r²SCAN+U predicts that NpY6O12 (R-3, No. 148) has a ⟨q_Bader⟩(Y) of 2.24 e, a ⟨q_Bader⟩(Np) of 2.82 e and a ⟨q_Bader⟩(O) of -1.35 e.

r2SCAN meta-GGA predicts that CuMgY (P-62m, No. 189) has a ⟨q_Bader⟩(Y) of 1.48 e, a ⟨q_Bader⟩(Mg) of 1.22 e and a ⟨q_Bader⟩(Cu) of -2.71 e.

r²SCAN+U predicts that lanthanum cobalt manganite (C2/m, No. 12) has a ⟨q_Bader⟩(La) of 2.16 e, a ⟨q_Bader⟩(Co) of 1.43 e, a ⟨q_Bader⟩(Mn) of 1.97 e and a ⟨q_Bader⟩(O) of -1.28 e.

r2SCAN meta-GGA predicts that ScYP2 (P4/mmm, No. 123) has a ⟨q_Bader⟩(Y) of 1.82 e, a ⟨q_Bader⟩(Sc) of 1.74 e and a ⟨q_Bader⟩(P) of -1.78 e.

r2SCAN meta-GGA gives DyTbSi2O7 (C2, No. 5) a ⟨q_Bader⟩(Tb) of 2.27 e, a ⟨q_Bader⟩(Dy) of 2.27 e, a ⟨q_Bader⟩(Si) of 3.33 e and a ⟨q_Bader⟩(O) of -1.60 e.

r²SCAN+rVV10 predicts that C13H18N2O5 (P-1) has a ⟨q_Bader⟩(C) of 0.46 e, a ⟨q_Bader⟩(H) of 0.17 e, a ⟨q_Bader⟩(O) of -1.25 e and a ⟨q_Bader⟩(N) of -1.34 e.

r²SCAN+rVV10 gives C16H20Cl2NiO10 (P-1) a ⟨q_Bader⟩(Ni) of 1.38 e, a ⟨q_Bader⟩(H) of 0.30 e, a ⟨q_Bader⟩(C) of 0.35 e, a ⟨q_Bader⟩(O) of -1.24 e and a ⟨q_Bader⟩(Cl) of -0.25 e.

r2SCAN meta-GGA predicts that Mg4Pd5Ga (P4/mmm) has a ⟨q_Bader⟩(Mg) of 1.58 e, a ⟨q_Bader⟩(Pd) of -1.38 e and a ⟨q_Bader⟩(Ga) of 0.56 e.

r2SCAN meta-GGA predicts that ZrNi4Al3 (R-3m) has a ⟨q_Bader⟩(Zr) of 1.61 e, a ⟨q_Bader⟩(Ni) of -1.75 e and a ⟨q_Bader⟩(Al) of 1.80 e.

r2SCAN meta-GGA gives Rh2BaLiAs2 (P-3m1, No. 164) a ⟨q_Bader⟩(Li) of 0.85 e, a ⟨q_Bader⟩(Ba) of 1.24 e, a ⟨q_Bader⟩(Rh) of -0.54 e and a ⟨q_Bader⟩(As) of -0.51 e.

r²SCAN+U predicts that CrLa2SbO7 (Imma, No. 74) has a ⟨q_Bader⟩(La) of 2.16 e, a ⟨q_Bader⟩(Cr) of 1.91 e, a ⟨q_Bader⟩(Sb) of 3.04 e and a ⟨q_Bader⟩(O) of -1.32 e.

r2SCAN meta-GGA gives ordered Ba0.5Sr0.5Ag (Amm2, No. 38) a ⟨q_Bader⟩(Ba) of 1.12 e, a ⟨q_Bader⟩(Sr) of 1.27 e and a ⟨q_Bader⟩(Ag) of -1.19 e.

r2SCAN meta-GGA gives Zn10Pd2Sc (Fmmm, No. 69) a ⟨q_Bader⟩(Sc) of 1.58 e, a ⟨q_Bader⟩(Pd) of -0.71 e and a ⟨q_Bader⟩(Zn) of -0.02 e.

r²SCAN+rVV10 gives Ba6As2NBr3 (C2/m, No. 12) a ⟨q_Bader⟩(Ba) of 1.35 e, a ⟨q_Bader⟩(As) of -1.83 e, a ⟨q_Bader⟩(N) of -1.90 e and a ⟨q_Bader⟩(Br) of -0.84 e.

r2SCAN meta-GGA gives Cu2PdMg3Y3 (P-62m, No. 189) a ⟨q_Bader⟩(Y) of 1.51 e, a ⟨q_Bader⟩(Mg) of 1.28 e, a ⟨q_Bader⟩(Pd) of -3.40 e and a ⟨q_Bader⟩(Cu) of -2.49 e.

r²SCAN+U predicts that ZrNpRb2O6 (Fm-3m, No. 225) has a ⟨q_Bader⟩(Rb) of 0.84 e, a ⟨q_Bader⟩(Np) of 2.84 e, a ⟨q_Bader⟩(Zr) of 2.67 e and a ⟨q_Bader⟩(O) of -1.20 e.

r2SCAN meta-GGA gives RuFe3 (Pmmn, No. 59) a ⟨q_Bader⟩(Fe) of 0.22 e and a ⟨q_Bader⟩(Ru) of -0.67 e.

r2SCAN meta-GGA gives Sc6CSe2 (P2_1/c, No. 14) a ⟨q_Bader⟩(Sc) of 1.00 e, a ⟨q_Bader⟩(C) of -2.41 e and a ⟨q_Bader⟩(Se) of -1.80 e.

r²SCAN+rVV10 gives C7H15BF3N3O3S (P-1, No. 2) a ⟨q_Bader⟩(C) of 0.67 e, a ⟨q_Bader⟩(H) of 0.01 e, a ⟨q_Bader⟩(B) of 1.92 e, a ⟨q_Bader⟩(O) of -1.40 e, a ⟨q_Bader⟩(N) of -1.32 e and a ⟨q_Bader⟩(S) of 3.52 e.

r2SCAN meta-GGA gives ZnAg3Mg2 (Cmmm, No. 65) a ⟨q_Bader⟩(Mg) of 1.56 e, a ⟨q_Bader⟩(Ag) of -1.09 e and a ⟨q_Bader⟩(Zn) of 0.15 e.

r²SCAN+rVV10 predicts that AuAsSe (Cm, No. 8) has a ⟨q_Bader⟩(Au) of -0.09 e, a ⟨q_Bader⟩(As) of 0.34 e and a ⟨q_Bader⟩(Se) of -0.25 e.

r2SCAN meta-GGA gives Bi2TiZr2Sc (I4mm, No. 107) a ⟨q_Bader⟩(Sc) of 1.36 e, a ⟨q_Bader⟩(Zr) of 0.57 e, a ⟨q_Bader⟩(Ti) of 0.85 e and a ⟨q_Bader⟩(Bi) of -1.68 e.

r2SCAN meta-GGA predicts that InMgY2 (P4/mmm, No. 123) has a ⟨q_Bader⟩(Y) of 1.25 e, a ⟨q_Bader⟩(Mg) of -0.67 e and a ⟨q_Bader⟩(In) of -1.83 e.

r2SCAN meta-GGA gives Cu2Ir7La3 (R-3m, No. 166) a ⟨q_Bader⟩(La) of 1.56 e, a ⟨q_Bader⟩(Ir) of -0.70 e and a ⟨q_Bader⟩(Cu) of 0.10 e.